When TaV2 Laves phase in No. 227 is calculated with PBEsol+DMFT, the maximum PM-phase persistent d-shell moment is 0.207 μB, the largest unscreened (instantaneous) d-shell local moment is 1.869 μB and the mass enhancement m*/m is 1.163.
We ran GW (G₀W₀@r²SCAN) on WMo3Se7Te in No. 6 and found that its computed largest spacing between adjacent energy levels near the Fermi level is 1.254 eV and its computed energy gap between occupied and unoccupied states is 1.254 eV.
When a (100)-oriented surface of indium gallium aluminum telluride In2GaAlTe4 in No. 121 (16.6 Å thick layer) is calculated with HISS (remark: doubtful: the cells may differ in a second way, such as a distortion that only some of them made, so their differences needn't come from the stated change), the conduction band minimum below the vacuum level is 4.85 eV.
When a neutral aluminum monovacancy in GaAlS2Se in No. 8 (30-atom simulation cell) is calculated with PBEsol (remark: doubtful: the moment doesn't fit the electron count, so bands are partly filled on this k-mesh), the net μ_spin per cell is 0.555 μB and the maximum local spin moment is 0.097 μB.
We ran PET-OMat-S (machine-learned potential) on the yttrium hafnium antimonide YHfSb in No. 129 and found that its bulk elastic modulus is 80 GPa.
We ran HSE06 on ZrPtNi4 intermetallic in No. 216 and found that its volume is 12.6 A^3/atom.
When substitutional gallium on the silicon site (site 1 of 3) in Nb2W3Si3C8 in No. 156 (16.7% Ga doping) is calculated with r²SCAN+D3(BJ), the D(E) averaged from about 0.4 eV below to about 0.4 eV above E_F is 0.418 states/eV per atom.
We ran MEAM (force field) on a (110)-oriented surface of B20 PdAl (10.3 Å thick layer) and found that its surface formation energy is 1.54 J/m^2.
We ran r2SCAN on SnSi3C in No. 8 and found that its formation energy from the elements is 0.37 eV per atom.
We ran r2SCAN on a neutral silver monovacancy (next to 3 Ag, 1 S and 2 Te) in Ag2TeS in No. 7 (32-atom simulation cell) and found that its average nearest-neighbor outward relaxation at the defect site is -0.089 angstrom and its maximum host-atom displacement is 0.905 angstrom.
We ran r²SCAN50 on Bi2In2Te3S3 in No. 6 and found that its computed band gap E_g is 2.60 eV.
When a neutral Al vacancy (12-fold site) in NbCoAl5 in P4/mmm (28-atom cell, from the pure elements) is calculated with r²SCAN+rVV10, the ΔE_f is 1.06 eV.